{"formula": "amorphous InGaZnO₄ (a-InGaZnO₄)", "case": "O atom (of those within 4 Å) whose 1s level changes most at interstitial H (charge -1)", "xc": "r2SCAN", "remark": "such values missed their lab check; a learned potential made the glass; some sites aren't minima in HSE06; some sites include a lasting rearrangement of the glass; most sites probably have a lower form", "mean abs(C_Q) of ¹⁷O over 66 sites [MHz]": 3.62, "minimum magnitude of the ¹⁷O quadrupolar coupling constant C_Q over 66 sites [MHz]": 1.09, "largest absolute ¹⁷O quadrupole coupling constant C_Q among 66 sites [MHz]": 6.10, "1σ variation over 66 sites in the unsigned ¹⁷O NMR quadrupolar coupling C_Q [MHz]": 1.35, "average magnitude of C_Q = e²qQ/h for ¹⁷O over the 4 sites with a bonding environment of 2 Ga and 1 Zn [MHz]": 5.12}
{"formula": "amorphous gallium zinc oxide with an atomic Ga:Zn ratio of 1:5", "case": "O atom (of those within 4 Å) whose 1s level changes most at an O vacancy (charge 0)", "xc": "HSE06 on r²SCAN geometries", "remark": "such values missed their lab check; a learned potential made the glass; some sites include a lasting rearrangement of the glass", "mean abs(C_Q) of ¹⁷O over 28 sites [MHz]": 3.54, "minimum magnitude of the ¹⁷O quadrupolar coupling constant C_Q over 28 sites [MHz]": 1.73, "largest absolute ¹⁷O quadrupole coupling constant C_Q among 28 sites [MHz]": 5.60, "1σ variation over 28 sites in the unsigned ¹⁷O NMR quadrupolar coupling C_Q [MHz]": 1.03, "average magnitude of C_Q = e²qQ/h for ¹⁷O over the 8 sites with a bonding environment of 1 Ga and 2 Zn [MHz]": 4.42, "average magnitude of C_Q = e²qQ/h for ¹⁷O over the 6 sites with a bonding environment of 1 Ga and 3 Zn [MHz]": 3.17}
{"formula": "amorphous gallium zinc oxide with an atomic Ga:Zn ratio of 1:1", "case": "O atom (of those within 4 Å) whose 1s level changes most at interstitial H (charge -1)", "xc": "LAK on r²SCAN geometries", "remark": "such values missed their lab check; a learned potential made the glass; some sites aren't minima in HSE06; some sites include a lasting rearrangement of the glass; most sites probably have a lower form", "average magnitude of C_Q = e²qQ/h for ¹⁷O over the 8 sites with a bonding environment of 1 Ga and 2 Zn [MHz]": 4.03, "average magnitude of C_Q = e²qQ/h for ¹⁷O over the 6 sites with a bonding environment of 1 Ga and 3 Zn [MHz]": 3.12}
{"formula": "amorphous Ga-Zn oxide (Ga:Zn = 2:1)", "case": "O atom (of those within 4 Å) whose 1s level changes most at an O vacancy holding two H (charge 0)", "xc": "r2SCAN", "remark": "such values missed their lab check; a learned potential made the glass", "mean abs(C_Q) of ¹⁷O over 8 sites [MHz]": 3.91, "minimum magnitude of the ¹⁷O quadrupolar coupling constant C_Q over 8 sites [MHz]": 2.17, "largest absolute ¹⁷O quadrupole coupling constant C_Q among 8 sites [MHz]": 6.18, "1σ variation over 8 sites in the unsigned ¹⁷O NMR quadrupolar coupling C_Q [MHz]": 1.55}
{"formula": "amorphous indium gallium oxide with an atomic In:Ga ratio of 3:1", "case": "O atom (of those within 4 Å) whose 1s level changes most at an O vacancy holding one H (charge +1)", "xc": "r2SCAN", "remark": "such values missed their lab check; a learned potential made the glass; some sites aren't minima in HSE06; some sites include a lasting rearrangement of the glass", "average magnitude of C_Q = e²qQ/h for ¹⁷O over the 5 sites with a bonding environment of 3 In and 1 Ga [MHz]": 2.14, "mean magnitude of the nuclear quadrupole coupling constant C_Q of ¹⁷O over the 7 sites bonded to 4 In [MHz]": 2.25}
{"formula": "amorphous indium gallium oxide with an atomic In:Ga ratio of 1:2", "case": "hydroxyl's O at interstitial H (charge +1)", "xc": "HSE06 on r²SCAN geometries", "remark": "such values missed their lab check; a learned potential made the glass; some sites aren't minima in HSE06; some sites include a lasting rearrangement of the glass", "average magnitude of C_Q = e²qQ/h for ¹⁷O over the 10 sites with a bonding environment of 1 In and 1 Ga [MHz]": 6.58, "average magnitude of C_Q = e²qQ/h for ¹⁷O over the 4 sites with a bonding environment of 1 In and 2 Ga [MHz]": 5.46}
{"formula": "amorphous In-Ga-Zn oxide (In:Ga:Zn = 10:1:1)", "case": "O atom (of those within 4 Å) whose 1s level changes most at an O vacancy holding two H (charge 0)", "xc": "r2SCAN", "remark": "such values missed their lab check; a learned potential made the glass; some sites include a lasting rearrangement of the glass", "mean abs(C_Q) of ¹⁷O over 7 sites [MHz]": 3.26, "minimum magnitude of the ¹⁷O quadrupolar coupling constant C_Q over 7 sites [MHz]": 1.80, "largest absolute ¹⁷O quadrupole coupling constant C_Q among 7 sites [MHz]": 6.25, "1σ variation over 7 sites in the unsigned ¹⁷O NMR quadrupolar coupling C_Q [MHz]": 1.72}
{"formula": "amorphous In-Ga-Zn oxide (In:Ga:Zn = 1:2:1)", "case": "O atom (of those within 4 Å) whose 1s level changes most at an O vacancy holding one H (charge +1)", "xc": "LAK on r²SCAN geometries", "remark": "such values missed their lab check; a learned potential made the glass; some sites include a lasting rearrangement of the glass", "⟨abs(C_Q)⟩ of ¹⁷O over 3 sites bonded to 1 In, 1 Ga and 1 Zn [MHz]": 5.47}